Computed values

Calculations on a pair made of Si-site As and Si-site Mg in 4H-silicon carbide (4H, q = +1, Cs symmetry) with PBEsol at r2SCAN's lattice yield a mean separation of the defect's magnesium atom from 4 neighbouring carbon atoms of 2.096 Å.